wurtzite AlN with 8.33% Mg and 8.33% Hf on the cation sublattice ((0001) film, biaxial strain ε = +1%, one Al<sub>40</sub>Mg<sub>4</sub>Hf<sub>4</sub>N<sub>48</sub> quasirandom cell, no domain walls) was studied in PBEsol (remark: not checked against measurements), where its elastic constant C11 equals 319 GPa, its elastic constant C12 equals 127 GPa, its elastic constant C13 equals 114 GPa, its elastic constant C33 equals 250 GPa and its elastic constant C44 equals 105 GPa.
vacancy-compensated Gd-doped Pca2₁ HfO<sub>2</sub>, Gd on 6.25% of cation sites and vacancies on 1.56% of O sites ((001) layer strained biaxially by +3%, random alloy modelled by a single Hf<sub>30</sub>Gd<sub>2</sub>O<sub>63</sub> SQS, no domain walls, long axis as 1 and polarization direction as 3, fluorite taken as the nonpolar reference) was studied in r2SCAN+rVV10 (remark: not checked against measurements), where its elastic constant C11 equals 103 GPa, its elastic constant C22 equals 330 GPa, its elastic constant C33 equals 321 GPa, its elastic constant C23 equals 88 GPa, its elastic constant C13 equals 21 GPa and its elastic constant C12 equals 8 GPa.
Cd-doped wurtzite ZnO with Cd on 16.7% of cation sites (fully relaxed, single Zn<sub>40</sub>Cd<sub>8</sub>O<sub>48</sub> SQS, single domain) was studied in HSE06 (remark: not checked against measurements), where its elastic constant C11 equals 196 GPa, its elastic constant C12 equals 116 GPa, its elastic constant C13 equals 102 GPa, its elastic constant C33 equals 196 GPa and its elastic constant C44 equals 38 GPa.
Er-doped wurtzite AlN with Er on 50% of cation sites (fully relaxed, single Al<sub>24</sub>Er<sub>24</sub>N<sub>48</sub> SQS, single domain) was studied in LDA (remark: not checked against measurements), where its elastic constant C11 equals 218 GPa, its elastic constant C12 equals 137 GPa, its elastic constant C13 equals 125 GPa, its elastic constant C33 equals 168 GPa and its elastic constant C44 equals 80 GPa.
wurtzite Al0.75Sc0.25N with Ca on 2.08% of the cation sites and Hf on 2.08% of the cation sites (stress-free, one quasi-random Al34Sc12HfCaN48 cell, single domain) was studied in r2SCAN (remark: not checked against measurements), where its elastic constant C11 equals 316 GPa, its elastic constant C12 equals 143 GPa, its elastic constant C13 equals 126 GPa, its elastic constant C33 equals 243 GPa and its elastic constant C44 equals 101 GPa.
vacancy-compensated Ga-doped Pca2₁ ZrO<sub>2</sub>, Ga on 6.25% of cation sites and vacancies on 1.56% of O sites ((111) layer strained biaxially by +2%, random alloy modelled by a single Zr<sub>30</sub>Ga<sub>2</sub>O<sub>63</sub> SQS, no domain walls, long axis as 1 and polarization direction as 3, fluorite taken as the nonpolar reference) was studied in r2SCAN (remark: not checked against measurements; the polar phase is strongly distorted), where its elastic constant C11 equals 213 GPa, its elastic constant C22 equals 313 GPa, its elastic constant C33 equals 358 GPa, its elastic constant C23 equals 97 GPa, its elastic constant C13 equals 50 GPa and its elastic constant C12 equals 49 GPa.
Within LDA, wurtzite AlN with Y on 33.3% of the cation sites ((0001) film at -2% biaxial strain, one quasi-random Al32Y16N48 cell, single domain) (remark: not checked against measurements) is found to have an elastic constant C11 of 257 GPa, an elastic constant C12 of 143 GPa, an elastic constant C13 of 137 GPa, an elastic constant C33 of 249 GPa and an elastic constant C44 of 58 GPa.
wurtzite ZnO with Na on 25% of the cation sites and Ga on 25% of the cation sites (stress-free, one quasi-random Zn24Na12Ga12O48 cell, single domain) was studied in r2SCAN (remark: not checked against measurements; the gap is narrow, which makes responses unsure), where its elastic constant C11 equals 152 GPa, its elastic constant C12 equals 87 GPa, its elastic constant C13 equals 81 GPa, its elastic constant C33 equals 152 GPa and its elastic constant C44 equals 34 GPa.
Within r2SCAN+rVV10, polar orthorhombic (Pca21) ZrO2 with Sc on 6.25% of the cation sites and compensating vacancies on 1.56% of the O sites ((111) film at 0% biaxial strain, one quasi-random Zr30Sc2O63 cell, single domain, axis 1 the long one and 3 along the polarization as counted from fluorite) (remark: not checked against measurements) is found to have an elastic constant C11 of 365 GPa, an elastic constant C22 of 380 GPa, an elastic constant C33 of 380 GPa, an elastic constant C23 of 128 GPa, an elastic constant C13 of 111 GPa and an elastic constant C12 of 146 GPa.
wurtzite AlN with 16.7% Ca and 16.7% Si on the cation sublattice ((0001) film, biaxial strain ε = 0%, one Al<sub>32</sub>Ca<sub>8</sub>Si<sub>8</sub>N<sub>48</sub> quasirandom cell, no domain walls) was studied in LDA (remark: not checked against measurements), where its elastic constant C11 equals 308 GPa, its elastic constant C12 equals 133 GPa, its elastic constant C13 equals 108 GPa, its elastic constant C33 equals 292 GPa and its elastic constant C44 equals 89 GPa.
vacancy-compensated B-doped Pca2₁ HfO<sub>2</sub>, B on 12.5% of cation sites and vacancies on 3.12% of O sites (no applied stress, random alloy modelled by one Hf<sub>28</sub>B<sub>4</sub>O<sub>62</sub> SQS, single-domain, axis convention: 1 the longest axis, 3 parallel to P on the fluorite-referenced branch) was studied in LDA (remark: not checked against measurements), where its elastic constant C11 equals 340 GPa, its elastic constant C22 equals 317 GPa, its elastic constant C33 equals 366 GPa, its elastic constant C23 equals 108 GPa, its elastic constant C13 equals 116 GPa and its elastic constant C12 equals 115 GPa.
wurtzite AlN with 8.33% Zn and 8.33% Si on the cation sublattice ((0001) film, biaxial strain ε = +2%, one Al<sub>40</sub>Zn<sub>4</sub>Si<sub>4</sub>N<sub>48</sub> quasirandom cell, no domain walls) was studied in LDA (remark: not checked against measurements), where its elastic constant C11 equals 352 GPa, its elastic constant C12 equals 115 GPa, its elastic constant C13 equals 110 GPa, its elastic constant C33 equals 310 GPa and its elastic constant C44 equals 116 GPa.